Simulation summary

Formula	Space group	Method	Remark	Result
ordered Mg0.5Zn0.5O	R-3m	PET-MAD-S 1.6 (machine-learned potential)	-	bulk modulus 170 GPa
Mn3SeTe2	Imm2	DFT (PBE)	doubtful: it includes the strain energy of another functional's geometry	formation energy -0.35 eV/atom